Zr2CN (C2/m), (010) facet, 4.9 Å film by PBE -> average nearest-neighbour interatomic distance 2.250 angstrom, vertical distance between the film's topmost and bottommost nuclei 3.267 angstrom, smallest interatomic separation 2.219 angstrom
CoNiGeSi (Pmc2_1), (010) facet, 5.8 Å film by PBEsol -> average nearest-neighbour interatomic distance 2.230 angstrom, vertical distance between the film's topmost and bottommost nuclei 4.583 angstrom, smallest interatomic separation 2.188 angstrom
MnWSi2 (Amm2), (010) facet, 7.5 Å film by PBEsol (remark: doubtful) -> average nearest-neighbour interatomic distance 2.356 angstrom, vertical distance between the film's topmost and bottommost nuclei 6.169 angstrom, smallest interatomic separation 2.310 angstrom
PbZnS2 (Cm), (010) surface, 3.8 Å film by PBEsol (remark: doubtful: the cells may differ in a second way, such as a distortion that only some of them made, so their differences needn't come from the stated change) -> average nearest-neighbour interatomic distance 2.357 angstrom, vertical distance between the film's topmost and bottommost nuclei 1.729 angstrom, smallest interatomic separation 2.250 angstrom
HfGeO4 (Cmmm), (100) facet, 16.5 Å film by PBE -> average nearest-neighbour interatomic distance 1.932 angstrom, vertical distance between the film's topmost and bottommost nuclei 15.89 angstrom, smallest interatomic separation 1.806 angstrom
NbSnPtSe4S2, 2D sheet by PBEsol -> average nearest-neighbour interatomic distance 2.499 angstrom, thickness t measured between outermost atomic centres 3.354 angstrom, lattice constant a 3.582 angstrom, lattice constant b 18.29 angstrom, average nearest-neighbor distance around S (CN = 3) 2.479 angstrom, average nearest-neighbor distance around Se (CN = 3) 2.615 angstrom
PbSiGe2 (R3m), (11-20) surface, 4.2 Å film by PBEsol -> average nearest-neighbour interatomic distance 2.470 angstrom, vertical distance between the film's topmost and bottommost nuclei 3.071 angstrom, smallest interatomic separation 2.376 angstrom
W2MoGe3Si3 (Cm), (010) facet, 7.0 Å film by PBE -> average nearest-neighbour interatomic distance 2.563 angstrom, vertical distance between the film's topmost and bottommost nuclei 5.198 angstrom, smallest interatomic separation 2.501 angstrom
Mn2ZnAl (P4/mmm), (110) facet, 5.7 Å film by PBEsol -> average nearest-neighbour interatomic distance 2.559 angstrom, vertical distance between the film's topmost and bottommost nuclei 4.045 angstrom, smallest interatomic separation 2.539 angstrom
chalcopyrite CdSnP2 (I-42d), (110) facet, 4.2 Å film by r²SCAN -> average nearest-neighbour interatomic distance 2.454 angstrom, vertical distance between the film's topmost and bottommost nuclei 2.965 angstrom, smallest interatomic separation 2.425 angstrom
GeBi2Se2Te2 (R-3m), (10-11) surface, 7.1 Å film by PBEsol -> average nearest-neighbour interatomic distance 2.759 angstrom, vertical distance between the film's topmost and bottommost nuclei 7.780 angstrom, smallest interatomic separation 2.498 angstrom
rock-salt LaAs, (110) facet, 11.0 Å film by PBE -> average nearest-neighbour interatomic distance 3.016 angstrom, vertical distance between the film's topmost and bottommost nuclei 8.665 angstrom, smallest interatomic separation 2.958 angstrom
ordered InP0.8As0.2 (I-4m2), (100) facet, 4.2 Å film by PBE -> average nearest-neighbour interatomic distance 2.526 angstrom, vertical distance between the film's topmost and bottommost nuclei 3.149 angstrom, smallest interatomic separation 2.507 angstrom
NaMoO2 (R-3m), (11-20) surface, 7.1 Å film by PBEsol -> average nearest-neighbour interatomic distance 2.105 angstrom, vertical distance between the film's topmost and bottommost nuclei 6.398 angstrom, smallest interatomic separation 1.979 angstrom
CsCl-type MnV, (110) facet, 6.0 Å film by PBEsol (remark: doubtful) -> average nearest-neighbour interatomic distance 2.409 angstrom, vertical distance between the film's topmost and bottommost nuclei 3.990 angstrom, smallest interatomic separation 2.371 angstrom
TiSi (Cmmm), (100) facet, 9.0 Å film by r²SCAN -> average nearest-neighbour interatomic distance 2.628 angstrom, vertical distance between the film's topmost and bottommost nuclei 7.360 angstrom, smallest interatomic separation 2.607 angstrom